DFT results

compound	symmetry	case	method	work function [eV]
Sc3Ni2Si3	Cmcm, No. 63	(010) slab, non-spin-polarized	r2SCAN	3.29
LiMg2Ag2	Cmcm, No. 63	(150) slab	r2SCAN	3.70
Ho2NBr2	R-3m, No. 166	(0001) slab	r²SCAN+rVV10	4.12
CaSc2O	R-3m, No. 166	(10-17) slab	r2SCAN	2.91
Y5In2O2	Imma, No. 74	(001) slab	r²SCAN+rVV10	3.23
CuHg2Te3	Imm2, No. 44	(100) slab	r2SCAN	5.30
Fe3AlSi2	P4/mmm, No. 123	(111) slab, non-spin-polarized	r2SCAN	4.73
Nb6RhAu	Pm-3	(221) surface	PBEsol	3.99
Ta5B6	Cmmm, No. 65	(101) slab	r2SCAN	4.29
Zr4N	Cmce, No. 64	(221) slab	r2SCAN	3.72
Ti3PtC	Imma	(121) surface	r2SCAN	2.82
LaScSi3	Cmcm, No. 63	(001) slab	r²SCAN+rVV10	3.70
HfIr2	I41/amd, No. 141	(116) slab	r2SCAN	4.75
Os2B3	P63/mmc, No. 194	(10-12) slab	r2SCAN	5.16
HfZr2N2	C2/m, No. 12	(201) slab	r2SCAN	2.75
BaCaBi3	Pnna, No. 52	(210) slab	r²SCAN+rVV10	3.39
VB	R-3m, No. 166	(0001) slab	r2SCAN	4.77
LiRuIn2	Fm-3m, No. 225	(111) slab	r2SCAN	3.51
ZnZr8N4	I4/m, No. 87	(310) slab	r2SCAN	3.57
Ta5Ni	C2/m, No. 12	(201) slab, non-spin-polarized	r2SCAN	3.98
Tb5Zn4In	P4/mmm	(110) surface	r2SCAN	3.62
KCu2S3	Cmcm, No. 63	(010) slab	r2SCAN	3.02
L21 Ni2TiIn	-	(311) slab, non-spin-polarized	r2SCAN	4.11
PtO	P42/mmc	(101) surface	r2SCAN	5.56